Calculated properties

crystal	system	functional	remark	total energy minus that of the AbA BcB stacking sequence [meV per unit cell]	interlayer spacing d (between the facing atomic planes) [Å]
MoSSe homobilayer with atomic sequence S-Mo-Se-Se-Mo-S from the bottom, stacked midway between AbA BcB and AbA CaC	under +2% biaxial strain, stacking listed bottom to top, anions in uppercase	optB86b-vdW	not checked against measurements; sensitive to the choice of valence shells	16.28	3.306